{"compound": "H-covered Si(001)-2×1, strained by −1.5% in its plane", "system": "reaction SiCl2(g) + H* → SiHCl2* (insertion in a surface bond) at a surface Si atom, 2.29 nm² cell", "method": "transition-state theory on rev-vdW-DF2//r²SCAN+rVV10", "remark": "not checked against measurements", "log10 of the rate constant in s⁻¹ from the adsorbed state at 800 °C": 9.6, "log10 of the rate constant in s⁻¹ from the adsorbed state at 1000 °C": 10.0}